DFT results

SiH2(NMe2)2 adsorbed on bare Rh(111), not dissociated, surface concentration 1.01E14 cm-2 by r2SCAN+rVV10 (remark: this method missed its lab check; at best metastable, as a reacted form is lower in r2SCAN+rVV10) → adsorption energy E$_{ads}$ (negative = exothermic) -1.27 eV
O2 adsorbed on Ru(0001) precovered with 5.9 O per nm², 1.02 nm² cell by rev-vdW-DF2 → Bader net charge Q$_{ads}$ -0.80 e, ΔΦ (after minus before adsorption) 0.30 eV, wavenumber of the stiffest harmonic adsorbate mode 616 cm-1
low quartz (silicon dioxide), P–As complex (P$_\text{Si}$–As$_\text{Si}$), charge +1, spin 1/2, about C1 symmetry, nucleus: O with 1 Si at 1.65 Å and 1 As at 1.72 Å, 1.72 Å from the atom with the most spin by HSE06 hybrid DFT (remark: this charge is never the stable one) → ¹⁷O principal hyperfine coupling constant (smallest in magnitude) -39.3 MHz, intermediate-magnitude principal value of the ¹⁷O hyperfine tensor -39.5 MHz, ¹⁷O A-tensor eigenvalue of largest magnitude -66.8 MHz, core contribution to the ¹⁷O Fermi contact term 5.80 MHz
α-aluminum oxide [#167], Al-site K, orientationally averaged, 1×10²⁰ cm⁻³ defects in the -2 charge state, K displaced from the lattice site on relaxation, without phonon–carrier scattering by r2SCAN + T-matrix and Boltzmann transport (remark: this method missed its lab check on dopants that give free carriers; the defect's scattering is probably a little low) → lattice thermal conductivity at 300 K with defect scattering from force-constant changes only 30.3 W/m-K
gas-phase dissociative ionization e⁻ + Hf(NH2)(NMe2) → Hf(NMe2)⁺ + NH2 + 2 e⁻ by r2SCAN-D4//ωB97X-D3(BJ) (remark: not checked against measurements) → 0 K thermochemical threshold energy 10.05 eV
Cl-atom loss on electron ionization of gaseous CFCl$_3$ (products: CFCl$_2$⁺ + Cl + 2 e⁻) by B2GP-PLYP-D3(BJ)//ωB97X-D3(BJ) (remark: this method's mean absolute error is over its lab check's limit) → 0 K thermochemical threshold energy 11.26 eV
titanium trialuminide [#139], cleavage on the (001) plane, D022 structure, cut between atomic planes 2.14 Å apart, with Al outermost on one side and Ti and Al on the other by r2SCAN meta-GGA (remark: r2SCAN probably overstates the clean faces' magnetism) → tensile stress across the cleavage plane when rigidly opened by 0.15 Å 11.1 GPa, tensile stress across the cleavage plane when rigidly opened by 0.3 Å 18.2 GPa, tensile stress across the cleavage plane when rigidly opened by 0.45 Å 22.2 GPa, tensile stress across the cleavage plane when rigidly opened by 0.6 Å 24.0 GPa, tensile stress across the cleavage plane when rigidly opened by 0.68 Å 24.2 GPa, tensile stress across the cleavage plane when rigidly opened by 0.8 Å 23.8 GPa
hydroxylated β-Ga2O3(010), with 5.8 terminal OH and 5.8 bridging OH per nm², reaction O-H* + (O)2GaMe* → (O)3Ga* + CH4 (later ligand exchange; following O-H* + GaMe3 → O-GaMe2* + CH4 and then O-H* + O-GaMe2* → (O)2GaMe* + CH4; the grafted Ga is bonded to two O and two OH of the surface), 1.37 nm² cell by r2SCAN+rVV10 (remark: not checked against measurements) → ΔE to the non-interacting products (reaction energy) 0.62 eV, E$_{rxn}$, adsorbed final state, no desorption 0.38 eV, desorption energy of the gas-phase product 0.25 eV